thortveitite-type Ca<sub>2</sub>As<sub>2</sub>O<sub>7</sub> in C2/m, Ge incorporated on the As sublattice (Ge<sub>As</sub>), site fraction 1/6 by DFT-PBEsol => calculated widest gap near the Fermi level 3.406 eV, calculated gap between filled and empty levels 0.000 eV
Mg<sub>2</sub>ZrPt<sub>9</sub> in P4/mmm by DFT-PBEsol => density of states within about 0.4 eV of the Fermi level 0.678 states/eV per atom
Ca<sub>2</sub>MnO<sub>4</sub>, (010)-oriented slab, ≈14-Å-thick layer, indices in the ordered crystal's lattice basis by DFT-r2SCAN => ionization energy 4.5 eV
Li<sub>2</sub>HfCl<sub>6</sub> in R-3, 2D sheet, 1L by rVV10 => electron affinity 4.0 eV
ZrMnPt<sub>2</sub> in P4/mmm, neutral Pt-on-Zr antisite defect (Pt<sub>Zr</sub>), periodic cell with 32 atoms by DFT-r2SCAN => density of states within about 0.4 eV of the Fermi level 0.505 states/eV per atom, spin polarisation near the Fermi level -59.24 %, net spin moment of the cell 27.7 μB, largest spin moment on one atom 3.850 μB
RbAg3Br6 in P1, neutral Br vacancy (site 1 of 6), 30-atom cell, from the pure elements by DFT (LDA) (remark: doubtful: it includes the strain energy of another functional's geometry) => formation energy 1.6 eV
MnAlSi in P4/nmm, (001) surface, 22.8 Å film by DFT-HSE06 => calculated band gap 0.0 eV
ordered Cs<sub>0.75</sub>Na<sub>0.25</sub>Pb in P2<sub>1</sub>/m, Sn incorporated on the Pb sublattice (Sn<sub>Pb</sub>) (5-fold site), site fraction 1/16 by BEEF-vdW => calculated widest gap near the Fermi level 0.677 eV, calculated gap between filled and empty levels 0.677 eV